DFT results

Within PBEsol, orthorhombic TiPt₅ (space group Cmmm) is found to have an elastic Debye temperature of 319.0 K.

The point defect Cl_Se in tetragonal HfGeSe (space group P4/nmm) (1 of 16 replaced) was studied in SCAN+rVV10 (remark: doubtful: it includes the strain energy of another functional's geometry), where its substitution energy equals 0.41 eV.

The point defect Ga_Sb in tetragonal La₂Ni₄SbAs₃ (space group P-4m2) (1 of 4 replaced) was studied in PBEsol, where its substitution energy equals -0.32 eV.

Within HSE06, a neutral Cu-on-Pd antisite in Pd4Cu5 (space group Immm) (27-atom cell) is found to have a density of states within about 0.4 eV of the Fermi level of 0.254 states/eV per atom.

Within optB86b-vdW, monoclinic BeAs₂ (space group P2₁/c) is found to have a calculated smallest direct gap of 0.884 eV.

Within PBEsol, the point defect In_Al in hexagonal LaPd₂Al₃ (space group P6/mmm) (In doping level: 16.7%) is found to have a density of states within about 0.4 eV of the Fermi level of 0.478 states/eV per atom.

orthorhombic Ta₃WIr₄ (space group Pmmm) was studied in LDA, where its density of states within about 0.4 eV of the Fermi level equals 0.657 states/eV per atom.

Within r2SCAN, DyAgPb (space group P63mc) is found to have a density of states within about 0.2 eV of the Fermi level of 1.669 states/eV per atom, a spin polarisation near the Fermi level of -90.93 % and a largest spin moment on one atom of 4.671 μB.

tetragonal Nb₃Al₅ (space group P4/mmm) was studied in rSCAN, where its density of states within about 0.4 eV of the Fermi level equals 0.405 states/eV per atom.

Within LDA, a neutral Y-on-Au antisite in YAuAgAl (space group F-43m) (32-atom cell, from the pure elements) (remark: doubtful: it includes the strain energy of another functional's geometry) is found to have a formation energy of 1.68 eV.

Within HISS, monoclinic Ba₂ThAg₂Se₅(010) surface (space group C2/m) (d_slab = 6.5 Å) is found to have a calculated band gap of 1.92 eV.

Within r2SCAN, monoclinic Ga₂Al₅N₇ (space group C2/m) is found to have a lattice constant a of 9.152 Å, a lattice constant b of 4.090 Å, a lattice constant c of 6.476 Å and a β of the conventional cell of 98.10 °.

Within HSE06, hexagonal Hf₄C₂AsSe(11-20) surface (space group P-6m2) (d_slab = 8.5 Å) (remark: doubtful: it includes the strain energy of another functional's geometry) is found to have a surface energy of 2.23 J/m².

The point defect Pt_Ag in tetragonal Ca₂IrAgC (space group P4/mmm) (1 of 6 replaced) was studied in r2SCAN, where its substitution energy equals -0.68 eV.

Within HSE06, monoclinic MgZn₃Hf₄N₈ (space group C2) is found to have a median energy of the optical transitions of 7.673 eV and an energy of mixing from ZnHfN2 and MgHfN2 in the I-42d structure of 0.008 meV/atom.

A sheet of BiSb5SeTe8 (space group Cm) (2 layers) was studied in r2SCAN+D3(BJ), where its electron effective mass equals 0.12 electron masses.